{"compound": "InNiMg", "space_group": "Pnma, No. 62", "method": "r2SCAN meta-GGA", "absorption of a small sphere in water (400 to 700 nm) [μm²/μm³]": 21, "absorption of a small sphere in water (700 to 1350 nm) [μm²/μm³]": 5.4}
{"compound": "CsBC3BrF9", "space_group": "P2_13, No. 198", "method": "r2SCAN with spin–orbit coupling", "valence spin splitting [meV]": 0.00, "conduction spin splitting [meV]": 0.00}